Computed values

compound & symmetry & system & method & remark & result \\
\hline
GaAlAsSb & No. 156 & neutral As on the Sb site (As$_{\mathrm{Sb}}$), 36-atom cell & PBEsol0 & doubtful: the run may have ended in a false, metastable or unconverged electronic or spin state & calculated largest energy gap near the Fermi level 0.772 eV; calculated gap between the highest occupied and lowest unoccupied levels 0.772 eV \\
SrGaBi & Pnma & (100) surface, 12.5 Å film & HISS+SOC & - & work function Φ 3.80 eV \\
BaAu2In & R-3m & neutral In interstitial, 32-atom cell & r2SCAN+SOC & - & density of states within about 0.4 eV of the Fermi energy 0.522 states/eV per atom \\
La$_4$Ir$_2$Rh & No. 12 & (001) facet, 12.6 Å film & DFT (PBEsol) & - & work function Φ 2.83 eV \\
1T-PdSe2 & P-3m1 & - & HSE06+D3(BJ) & - & density of states within about 0.2 eV of the Fermi energy 0.298 states/eV per atom; avg. Fermi velocity v$_F$ 5.834 10⁵ m/s \\
Mn$_2$Rh$_3$Ge & - & slab cut parallel to the (010) plane, about 13 Å thick (on the ordered crystal's own axes), with Cr for the outermost Mn & DFT (PBEsol) & - & mean nearest-neighbour distance 2.532 Å; out-of-plane distance between the outermost atoms 10.79 Å; distance from a substituted site to the nearest host atom in the film 2.638 Å \\
NiCuSn$_2$ & No. 164 & In-on-Sn substitution (In$_{\mathrm{Sn}}$), 1 in 18 & HISS & - & density of states within about 0.4 eV of the Fermi energy 0.277 states/eV per atom \\
PbCd$_3$SSe$_3$ & No. 25 & neutral Se vacancy (V$_{\mathrm{Se}}$) (next to 3 Cd and 1 Pb), 32-atom cell, from the pure elements & DFT (r2SCAN) & - & defect formation energy 2.41 eV \\
Zr$_3$VO & No. 63 & - & DFT (r2SCAN) & - & net magnetic moment μ 0.45 Bohr magnetons per atom \\
BaYBSe$_4$ & No. 11 & La-on-Ba substitution (La$_{\mathrm{Ba}}$), 1 in 8 & DFT (r2SCAN) & - & ΔE$_{sub}$ 1.36 eV \\
Sc$_2$Hf$_3$N$_4$ & No. 164 & (10$\bar{1}$1) facet, 8.1 Å film & DFT (PBEsol) & - & work function Φ 3.46 eV \\
Sr$_7$Bi$_3$O$_2$ & No. 139 & neutral O vacancy (V$_{\mathrm{O}}$), 24-atom cell & DFT (PBEsol) & - & density of states within about 0.4 eV of the Fermi energy 0.542 states/eV per atom \\
C15 ZrMo$_2$ & No. 227 & neutral Zr vacancy (V$_{\mathrm{Zr}}$), 24-atom cell & DFT (r2SCAN) & - & reflectance (589 nm) 64.10 %; n(589 nm) 3.857; k at 589 nm 4.403; n(193 nm) 1.034; k at 193 nm 2.764 \\
YVN$_2$ & No. 194 & (11$\bar{2}$0) facet, 4.6 Å film & MACE-MPA-0 (machine-learned potential) & - & surface energy σ 1.41 J/m^2 \\
NdTe & - & slab cut parallel to the (001) plane, about 10 Å thick, with Mn for the outermost Nd & DFT (r2SCAN) & - & calculated E$_g$ 0.00 eV \\
Mg$_2$AgInS$_4$ & No. 121 & - & DFT (PBEsol) & - & calculated largest energy gap near the Fermi level 1.620 eV; calculated gap between the highest occupied and lowest unoccupied levels 1.620 eV \\